Simulation summary

PBE0-D3(BJ) predicts that the gas-phase reaction AlMeCl2(OMe2) → AlMeCl2 + Me2O has a Al-O distance to the leaving ligand in the reactant of 1.944 Å, a total Wiberg-Mayer bond order to the leaving ligand of 0.35, a relaxed force constant of the bond that breaks of 119 N/m, a Bader charge on the leaving ligand in the reactant of 0.00 e and an electronic dissociation energy to unrelaxed fragments of 152 kJ/mol.
PBE0-D3(BJ) gives the gas-phase reaction AlMe2(OtBu) → AlMe2 + OtBu a Al-O distance to the leaving ligand in the reactant of 1.693 Å, a total Wiberg-Mayer bond order to the leaving ligand of 0.83, a relaxed force constant of the bond that breaks of 386 N/m, a Bader charge on the leaving ligand in the reactant of -0.85 e and an electronic dissociation energy to unrelaxed fragments of 485 kJ/mol.